First-principles data

wurtzite Al0.75Sc0.25N alloyed with Be at 2.08% of the metal sites and O at 2.08% of the non-metal sites, relaxed lattice parameters and positions (zero stress), one Al35Sc12BeN47O SQS, no configurational averaging by r2SCAN+rVV10 => average Born dynamical charge of Al transverse to the c axis 2.61 e, average Born effective charge of Al, ∥ c 2.73 e, average Born dynamical charge of Sc transverse to the c axis 2.97 e, average Born effective charge of Sc, ∥ c 3.27 e, average Born dynamical charge of Be transverse to the c axis 1.75 e, average Born effective charge of Be, ∥ c 1.92 e
α-Ga2O3 in R-3c, No. 167, Ta incorporated on the Ga sublattice, defect charge +2, concentration 1e20 cm⁻³, carrier-phonon scattering not included by PBEsol (partly with r2SCAN force constants) + T-matrix and Boltzmann transport (remark: the same calculation in r2SCAN missed its lab check on dopants that give free carriers; the defect's scattering is probably a little low) => κL (⊥ c, 300 K) 12.1 W/(m K), κph(300 K) along c 12.7 W/(m K)
amorphous Ga-Zn-O with Ga:Zn = 1:2, O atom (neighbours Ga at 1.93 Å (which has 4 O), Zn at 1.98 Å (4 O), Zn at 2.12 Å (5 O), Ga at 2.18 Å (5 O); H at 2.29 Å; 2.29 Å from the defect) at interstitial H (charge 0; as H on metal; nearest metals Zn at 1.7 Å, Ga at 1.9 Å, Ga at 2.7 Å, Zn at 2.9 Å and Ga at 2.9 Å) by HSE06 on r2SCAN geometries (remark: a learned potential made the glass; the structure isn't a minimum in HSE06; this form is never the stable one in HSE06) => Fermi contact coupling A_iso of ¹⁷O -42.0 MHz, ¹⁷O hyperfine principal value (smallest in magnitude) -6.0 MHz, principal value of A(¹⁷O) with the second-largest magnitude -6.0 MHz, ¹⁷O hyperfine principal value (largest in magnitude) -115 MHz
gaseous InCl2(AsH3)⁺, singlet, cation of: (arsine)dichloroindium by ωB97X-D3(BJ) => zero-point vibrational energy 0.752 eV, lowest harmonic frequency 48 1/cm, highest harmonic vibrational frequency 2398 1/cm
the gas-phase reaction HfCl4(NCMe) → HfCl4 + MeCN, NCMe: acetonitrile by CCSD(T)//PBE0-D3(BJ) (remark: not checked against measurements) => DH_298 (bond dissociation enthalpy) 67.2 kJ mol⁻¹
reaction hfac* → CHC(CF3)O* + CF3CO* on Ir(211), hfac: hexafluoroacetylacetonate by optB88-vdW//rev-vdW-DF2 (remark: not checked against measurements) => reaction energy E_rxn, non-interacting separate adsorbates -0.47 eV
Ga/V co-doped tetragonal ZrO2 (P42/nmc) with 6.25% Ga and 6.25% V on the cation sites, relaxed lattice parameters and positions (zero stress), one Zr28Ga2V2O64 SQS, no configurational averaging by r2SCAN+rVV10 (remark: the tetragonal cell is distorted, and is tetragonal only on average) => mean Born effective charge on Ga atoms 3.38 e, mean Born effective charge on Zr atoms 5.43 e, mean Born effective charge on V atoms 4.75 e, mean Born effective charge on O atoms -2.63 e
hydrogen-terminated Si(001)-2×1 surface with one tin atom on the nearest equivalent top-layer site that is not bonded to the reacting site, reaction H* + H* → H2(g) (recombinative desorption) at neighbouring atoms of two dimers in one row (Si-H and Si-H), 2.36 nm² simulation cell by HSE06-D3(BJ)//r2SCAN+rVV10 (remark: not checked against measurements) => reaction energy including product desorption 2.33 eV, ΔE_rxn (adsorbed products, before desorption) 2.26 eV, energy of desorption of the gaseous product 0.08 eV